tetragonal La-Au-Zn-Al compound La2AuZn3Al4 [P-4m2, tetragonal] by r²SCAN => imaginary dielectric function ε2 (interband only) at 0.5 eV 41, imaginary dielectric function ε2 (interband only) at 0.75 eV 31, imaginary dielectric function ε2 (interband only) at 1 eV 25, imaginary dielectric function ε2 (interband only) at 1.25 eV 26, imaginary dielectric function ε2 (interband only) at 1.5 eV 25, imaginary dielectric function ε2 (interband only) at 2 eV 25
monoclinic Ca-Mg-Rh compound Ca2Mg3Rh2 [C2/m, monoclinic] by r²SCAN => imaginary dielectric function ε2 (interband only) at 3 eV 7.8, imaginary dielectric function ε2 (interband only) at 5 eV 3.1
orthorhombic Cu-Ag-Au compound Cu2Ag2Au7 [Imm2, orthorhombic] by r²SCAN => imaginary dielectric function ε2 (interband only) at 0.5 eV 127, imaginary dielectric function ε2 (interband only) at 0.75 eV 44, imaginary dielectric function ε2 (interband only) at 1 eV 18, imaginary dielectric function ε2 (interband only) at 1.25 eV 10, imaginary dielectric function ε2 (interband only) at 1.5 eV 6.8, imaginary dielectric function ε2 (interband only) at 2 eV 7.0
YMg2Sn [P4/mmm] by r²SCAN => imaginary dielectric function ε2 (interband only) at 3 eV 12, imaginary dielectric function ε2 (interband only) at 5 eV 7.7
Mg2ZrRh3 [P-3m1] by r²SCAN => imaginary dielectric function ε2 (interband only) at 0.5 eV 29, imaginary dielectric function ε2 (interband only) at 0.75 eV 63, imaginary dielectric function ε2 (interband only) at 1 eV 42, imaginary dielectric function ε2 (interband only) at 1.25 eV 30, imaginary dielectric function ε2 (interband only) at 1.5 eV 24, imaginary dielectric function ε2 (interband only) at 2 eV 17
hexagonal Sr-Al compound SrAl5 [P6/mmm, hexagonal] by r²SCAN => imaginary dielectric function ε2 (interband only) at 3 eV 12, imaginary dielectric function ε2 (interband only) at 5 eV 2.9
rhombohedral Ir-Pt-Au compound IrPt2Au [R-3m, rhombohedral] by r²SCAN => imaginary dielectric function ε2 (interband only) at 0.5 eV 167, imaginary dielectric function ε2 (interband only) at 0.75 eV 119, imaginary dielectric function ε2 (interband only) at 1 eV 75, imaginary dielectric function ε2 (interband only) at 1.25 eV 41, imaginary dielectric function ε2 (interband only) at 1.5 eV 32, imaginary dielectric function ε2 (interband only) at 2 eV 24
Ca3Au2Zn [P4/mmm] by r²SCAN => imaginary dielectric function ε2 (interband only) at 3 eV 6.6, imaginary dielectric function ε2 (interband only) at 5 eV 5.0
tetragonal Sc-Mg-Pd-Au compound Sc5Mg2Pd2Au [P4/mbm, tetragonal] by r²SCAN => imaginary dielectric function ε2 (interband only) at 3 eV 7.2, imaginary dielectric function ε2 (interband only) at 5 eV 10
hexagonal nickel copper germanide (Ni5CuGe3) [P63/mcm, hexagonal] by r²SCAN => imaginary dielectric function ε2 (interband only) at 3 eV 10, imaginary dielectric function ε2 (interband only) at 5 eV 13
tetragonal Ta-Pt-Cu compound TaPt5Cu2 [I4/mmm, tetragonal] by r²SCAN => imaginary dielectric function ε2 (interband only) at 3 eV 22, imaginary dielectric function ε2 (interband only) at 5 eV 7.6
orthorhombic Y-Rh-Ir-Ga compound Y2RhIrGa4 [Amm2, orthorhombic] by r²SCAN => imaginary dielectric function ε2 (interband only) at 3 eV 12, imaginary dielectric function ε2 (interband only) at 5 eV 9.8
Sr2CaLaPt [P4/mmm] by r²SCAN => imaginary dielectric function ε2 (interband only) at 3 eV 5.3, imaginary dielectric function ε2 (interband only) at 5 eV 3.1
orthorhombic La-Ag-Sn compound La2Ag2Sn [Immm, orthorhombic] by r²SCAN => imaginary dielectric function ε2 (interband only) at 3 eV 9.5, imaginary dielectric function ε2 (interband only) at 5 eV 6.3
hexagonal hafnium titanium tin carbide (HfTiSnC) [P63mc, hexagonal] by r²SCAN => imaginary dielectric function ε2 (interband only) at 0.5 eV 24, imaginary dielectric function ε2 (interband only) at 0.75 eV 36, imaginary dielectric function ε2 (interband only) at 1 eV 24, imaginary dielectric function ε2 (interband only) at 1.25 eV 16, imaginary dielectric function ε2 (interband only) at 1.5 eV 16, imaginary dielectric function ε2 (interband only) at 2 eV 18
orthorhombic copper nickel cobalt sulfide (CuNiCoS4) [Imma, orthorhombic] by r²SCAN => imaginary dielectric function ε2 (interband only) at 3 eV 11, imaginary dielectric function ε2 (interband only) at 5 eV 5.2
monoclinic Sc4Te4Se [C2/m, monoclinic] by r2SCAN+rVV10 => imaginary dielectric function ε2 (interband only) at 3 eV 7.1, imaginary dielectric function ε2 (interband only) at 5 eV 7.1
tetragonal Mg-Hf-Ir compound MgHfIr2 [P4/mmm, tetragonal] by r²SCAN => imaginary dielectric function ε2 (interband only) at 3 eV 11, imaginary dielectric function ε2 (interband only) at 5 eV 14
tetragonal Mg-Zr-Rh compound MgZr2Rh2 [P4/mbm, tetragonal] by r²SCAN => imaginary dielectric function ε2 (interband only) at 0.5 eV 81, imaginary dielectric function ε2 (interband only) at 0.75 eV 40, imaginary dielectric function ε2 (interband only) at 1 eV 32, imaginary dielectric function ε2 (interband only) at 1.25 eV 24, imaginary dielectric function ε2 (interband only) at 1.5 eV 17, imaginary dielectric function ε2 (interband only) at 2 eV 17
hexagonal Bi2Ge2Te5 [P-3m1, trigonal] by r2SCAN+rVV10 => imaginary dielectric function ε2 (interband only) at 3 eV 15, imaginary dielectric function ε2 (interband only) at 5 eV 4.1
LaMnC2 [Amm2] by r²SCAN => imaginary dielectric function ε2 (interband only) at 0.5 eV 0.57, imaginary dielectric function ε2 (interband only) at 0.75 eV 3.8, imaginary dielectric function ε2 (interband only) at 1 eV 7.4, imaginary dielectric function ε2 (interband only) at 1.25 eV 8.5, imaginary dielectric function ε2 (interband only) at 1.5 eV 10, imaginary dielectric function ε2 (interband only) at 2 eV 18
CaPd3 [I4/mmm] by r²SCAN => imaginary dielectric function ε2 (interband only) at 0.5 eV 25, imaginary dielectric function ε2 (interband only) at 0.75 eV 23, imaginary dielectric function ε2 (interband only) at 1 eV 26, imaginary dielectric function ε2 (interband only) at 1.25 eV 28, imaginary dielectric function ε2 (interband only) at 1.5 eV 21, imaginary dielectric function ε2 (interband only) at 2 eV 19
cubic Sr-Pt-In compound SrPt4In [F-43m, cubic] by r²SCAN => imaginary dielectric function ε2 (interband only) at 0.5 eV 45, imaginary dielectric function ε2 (interband only) at 0.75 eV 75, imaginary dielectric function ε2 (interband only) at 1 eV 30, imaginary dielectric function ε2 (interband only) at 1.25 eV 23, imaginary dielectric function ε2 (interband only) at 1.5 eV 26, imaginary dielectric function ε2 (interband only) at 2 eV 30
BaRh3Si2 [Imma] by r²SCAN => imaginary dielectric function ε2 (interband only) at 0.5 eV 37, imaginary dielectric function ε2 (interband only) at 0.75 eV 13, imaginary dielectric function ε2 (interband only) at 1 eV 14, imaginary dielectric function ε2 (interband only) at 1.25 eV 17, imaginary dielectric function ε2 (interband only) at 1.5 eV 19, imaginary dielectric function ε2 (interband only) at 2 eV 17